Computed values

a pair of neutral W and Pt atoms in vacuum (lowest electronic state found, classical scattering by the repulsive part of the potential, by centre-of-mass energy) was studied in scalar-relativistic r2SCAN (remark: not checked against measurements), where its momentum-transport cross section for collisions at 100 eV equals 5.25 Å², its momentum-transport cross section for collisions at 300 eV equals 3.60 Å², its momentum-transport cross section for collisions at 1000 eV equals 2.19 Å² and its momentum-transport cross section for collisions at 3000 eV equals 1.30 Å².
a pair of neutral Na and K atoms in vacuum (lowest electronic state found, classical scattering by the repulsive part of the potential, by centre-of-mass energy) was studied in scalar-relativistic MP2 (remark: not checked against measurements), where its momentum-transport cross section for collisions at 100 eV equals 2.94 Å², its momentum-transport cross section for collisions at 300 eV equals 1.49 Å², its momentum-transport cross section for collisions at 1000 eV equals 0.683 Å² and its momentum-transport cross section for collisions at 3000 eV equals 0.277 Å².
a pair of neutral He and Mg atoms in vacuum (lowest electronic state found, classical scattering by the repulsive part of the potential, by centre-of-mass energy) was studied in scalar-relativistic r2SCAN (remark: not checked against measurements), where its momentum-transport cross section for collisions at 100 eV equals 1.08 Å², its momentum-transport cross section for collisions at 300 eV equals 0.407 Å², its momentum-transport cross section for collisions at 1000 eV equals 0.122 Å² and its momentum-transport cross section for collisions at 3000 eV equals 0.0347 Å².
a pair of neutral Cs and W atoms in vacuum (lowest electronic state found, classical scattering by the repulsive part of the potential, by centre-of-mass energy) was studied in scalar-relativistic CCSD(T) (remark: not checked against measurements; less sure, as one determinant describes the pair poorly), where its momentum-transport cross section for collisions at 100 eV equals 5.96 Å² and its momentum-transport cross section for collisions at 300 eV equals 3.84 Å².
a pair of neutral Cr and Pb atoms in vacuum (lowest electronic state found, classical scattering by the repulsive part of the potential, by centre-of-mass energy) was studied in scalar-relativistic r2SCAN (remark: not checked against measurements), where its momentum-transport cross section for collisions at 100 eV equals 4.93 Å², its momentum-transport cross section for collisions at 300 eV equals 3.03 Å², its momentum-transport cross section for collisions at 1000 eV equals 1.65 Å² and its momentum-transport cross section for collisions at 3000 eV equals 0.895 Å².
an isolated pair of neutral Sn and Ba atoms (lowest electronic state found, classical scattering by the repulsive part of the potential, by centre-of-mass energy) was studied in scalar-relativistic LDA (remark: not checked against measurements), where its momentum-transport cross section for collisions at 100 eV equals 6.03 Å², its momentum-transport cross section for collisions at 300 eV equals 3.77 Å², its momentum-transport cross section for collisions at 1000 eV equals 2.11 Å² and its momentum-transport cross section for collisions at 3000 eV equals 1.13 Å².
Within scalar-relativistic LDA, a pair of neutral Mn and Ga atoms in vacuum (lowest electronic state found, classical scattering by the repulsive part of the potential, by centre-of-mass energy) (remark: not checked against measurements) is found to have a momentum-transport cross section for collisions at 100 eV of 3.52 Å², a momentum-transport cross section for collisions at 300 eV of 2.15 Å², a momentum-transport cross section for collisions at 1000 eV of 1.11 Å² and a momentum-transport cross section for collisions at 3000 eV of 0.576 Å².
a pair of neutral S and Br atoms in vacuum (lowest electronic state found, classical scattering by the repulsive part of the potential, by centre-of-mass energy) was studied in scalar-relativistic Hartree-Fock (remark: not checked against measurements), where its momentum-transport cross section for collisions at 100 eV equals 3.88 Å², its momentum-transport cross section for collisions at 300 eV equals 2.24 Å², its momentum-transport cross section for collisions at 1000 eV equals 1.08 Å² and its momentum-transport cross section for collisions at 3000 eV equals 0.513 Å².
Within scalar-relativistic ωB97M-V, a pair of neutral F and Y atoms in vacuum (lowest electronic state found, classical scattering by the repulsive part of the potential, by centre-of-mass energy) (remark: not checked against measurements) is found to have a momentum-transport cross section for collisions at 100 eV of 2.74 Å², a momentum-transport cross section for collisions at 300 eV of 1.67 Å², a momentum-transport cross section for collisions at 1000 eV of 0.835 Å² and a momentum-transport cross section for collisions at 3000 eV of 0.375 Å².
a pair of neutral Si and Cr atoms in vacuum (lowest electronic state found, classical scattering by the repulsive part of the potential, by centre-of-mass energy) was studied in scalar-relativistic r2SCAN (remark: not checked against measurements), where its momentum-transport cross section for collisions at 100 eV equals 3.03 Å², its momentum-transport cross section for collisions at 300 eV equals 1.80 Å², its momentum-transport cross section for collisions at 1000 eV equals 0.825 Å² and its momentum-transport cross section for collisions at 3000 eV equals 0.371 Å².
Within scalar-relativistic MP2, an isolated pair of neutral La and W atoms (lowest electronic state found, classical scattering by the repulsive part of the potential, by centre-of-mass energy) (remark: not checked against measurements; less sure, as one determinant describes the pair poorly; far from CCSD(T), as second order isn't enough) is found to have a momentum-transport cross section for collisions at 300 eV of 3.70 Å² and a momentum-transport cross section for collisions at 1000 eV of 2.17 Å².
Within scalar-relativistic PBE0, a pair of neutral Ti and Zr atoms in vacuum (lowest electronic state found, classical scattering by the repulsive part of the potential, by centre-of-mass energy) (remark: not checked against measurements) is found to have a momentum-transport cross section for collisions at 100 eV of 3.86 Å², a momentum-transport cross section for collisions at 300 eV of 2.43 Å², a momentum-transport cross section for collisions at 1000 eV of 1.31 Å² and a momentum-transport cross section for collisions at 3000 eV of 0.646 Å².